r2SCAN on HSE06 geometries gives a P–Bi defect pair ($\mathrm{P_{Ge}}$–$\mathrm{Bi_{Ge}}$) in Ge-I (at the measured lattice, charge +1, spin 1/2, about Cs symmetry, nucleus: Ge with 3 Ge at 2.42 to 2.44 Å and 1 Bi at 2.70 Å, 4.52 Å from the atom with the most spin, mean of 2 alike) (remark: this charge is never the stable one; the isotropic part lacks core polarization) an isotropic component of the germanium-73 hyperfine tensor of -18.4 MHz and a ⁷³Ge dipolar hyperfine constant T (A∥ = a$_{iso}$ + 2T) of -4.64 MHz.